Simulation summary

According to DFT-r2SCAN, interstitial carbon in rocksalt MgO (uncharged, 2 unpaired e⁻) has a d(C–O) to the closest O atom of 1.30 Å, a C–O stretching force constant for the nearest O atom of 53.0 eV/Å², a distance between C and its 3 nearest Mg neighbours of 2.05 Å and a stretching force constant between carbon and each of its 3 nearest magnesium atoms of 8.4 eV/Å².
At the rev-vdW-DF2//r2SCAN+rVV10 level, the reaction OH* + EtOH → OEt* + H2O (EtOH = ethanol) on methylated amorphous SiO2 with 2.8 Si-CH3/nm² and 1.4 OH/nm² (model of SiOCH) (in-plane cell area 1.45 nm²) (remark: r2SCAN+rVV10 missed its lab check on barriers; one patch of a glass that a learned potential made; the slab may have a lower form) shows an activation energy E_a referenced to the adsorbed state of 1.22 eV and a transition-state energy relative to the separated reactants of 0.49 eV.
According to DFT-r2SCAN, wurtzite-structure GaN containing 16.7 at.% magnesium and 16.7 at.% hafnium relative to total cations (no applied stress, one SQS realization with cell contents Ga32Mg8Hf8N48) (remark: not checked against measurements) has a thickness-extensional coupling factor squared, k_t² of 7.9 %.
According to DFT-r2SCAN, a substrate-free layer, 0.96 nm thick, parallel to the (100) plane of Ir (Fm-3m, #225) (conduction along [001] at 300 K, 5 atomic planes thick) (remark: not checked against measurements) has a Sharvin conductance per width G_Sh/W at a Fermi-level offset of -0.2 eV of 21.4 G₀/nm, a Sharvin conductance per width G_Sh/W at a Fermi-level offset of -0.1 eV of 21.3 G₀/nm, a Sharvin conductance per width G_Sh/W at a Fermi-level offset of +0.1 eV of 21.6 G₀/nm and a Sharvin conductance per width G_Sh/W at a Fermi-level offset of +0.2 eV of 22.1 G₀/nm.
At the PBE0-D3(BJ) level, the gas-phase reaction TeH(NEtMe) → TeH + NEtMe (remark: not checked against measurements; spin-orbit coupling is treated only roughly) shows a DH_298 (bond dissociation enthalpy) of 158.3 kJ mol⁻¹ and a reaction entropy at 298 K and 1 bar of 161 J/(mol K).
At the LDA on r2SCAN+rVV10 geometries level, an unsupported (011) nanosheet comprising 7 cationic layers of orthorhombic Pca21-HfO2 (polar axis ∥ c, adsorbate-free) (remark: not checked against measurements) shows a polymorph energy of the bulk from which the slab was cut, measured from the monoclinic (P21/c) bulk of 48.6 meV per cation.
According to DFT-r2SCAN, an O atom in an interstitial site of the asymmetric 70° (10 -6 -4 1)/(8 -6 -2 -9) GB in hcp Ru (number 85 of 137 candidate sites, most stable first, ranked by a machine-learned force field, solute areal density 0.99 nm⁻²) has a d_min(O-Ru) of 1.92 Å, a net Bader charge of the O solute atom of -0.98 e and an O solute Voronoi volume of 10.3 Å^3.
According to r2SCAN + Boltzmann transport, bcc W(100) with an ordered adlayer of one H atom per primitive surface cell (minimal surface repeat unit) (remark: this method missed its lab check; the bare face reconstructs in a wider cell; the layer's order was imposed; the layer has no moiré or disorder to scatter from) has a degree of diffuse electron scattering, 1 - p (0 when purely specular) of 0.772 and a (ρ − ρ_bulk)·d per surface of a thick film of 15.01 μΩ cm nm.